DFT results

amorphous SiO2 with 4.1 OH/nm², reaction O-H* + HfCl4 → O-HfCl3* + HCl at a full inhibitor layer of butylphosphonic acid (bound by BuPO3H2 + OH* → PC4H10O3* + H2O; 3.4 per nm²), less one molecule per cell,, lateral cell area 1.45 nm², under 10 Pa of gas; transition-state theory on optB88-vdW//r²SCAN+rVV10 (remark: not checked against measurements; one patch of a glass that a learned potential made; the slab has a lower form; with estimated vibrations); log10 of the rate constant of the reaction from the adsorbed state in s⁻¹ (250 °C): 0.5
amorphous Al2O3 with 7.2 OH per nm², reaction MoCl5 → MoCl4* + Cl* at a full inhibitor layer of acetic acid (bound by AcOH + OH* → C2H3O2* + H2O; 5.4 per nm²), 1.11 nm² cell, gas at 10 Pa; transition-state theory on optB88-vdW//r²SCAN+rVV10 (remark: not checked against measurements; from a constrained structure, not a true saddle; one patch of a glass that a learned potential made; the reference layer relaxed to a lower form; the slab has a lower form; with estimated vibrations); log10 of the rate constant of the reaction from the adsorbed state in s⁻¹ (400 °C): -16.3
a-Si3N4 with an areal density of 4.3 per nm² for NH2 and 4.3 per nm² for NH, reaction [C5H7O2]* + Ru(EtCp)2 → EtCp* + [C5H7O2]Ru(EtCp) (Ru(EtCp)2 = bis(ethylcyclopentadienyl)ruthenium) at a full inhibitor layer of acetylacetone (enol) (bound by Hacac + NH2* → C5H7O2* + NH3; 3.4 per nm²), lateral cell area 1.16 nm², under 10 Pa of gas; transition-state theory on optB88-vdW//r²SCAN+rVV10 (remark: not checked against measurements; from a constrained structure, not a true saddle; its edge-sharing tetrahedra may be unusually reactive; one patch of a glass that a learned potential made; the slab has a lower form; with estimated vibrations); log10 of the rate constant of the reaction from the adsorbed state in s⁻¹ (250 °C): -59.0